DFT results

r2SCAN meta-GGA run on corundum-type Rh2O3 finished: formation energy = -0.90 eV per atom [expt.: Rh2O3 (phase not stated): formation enthalpy = -383 kJ/mol (298 K)]
r²SCAN+rVV10 run on In2PtSe5 (No. 12) finished: volume = 25.0 Å³ per atom
r2SCAN meta-GGA run on Nb2SrO5 (No. 139) finished: calculated band gap = 0.00 eV
r2SCAN meta-GGA run on Ba2Ag2WTe5 (P-1) finished: volume = 32.2 Å³ per atom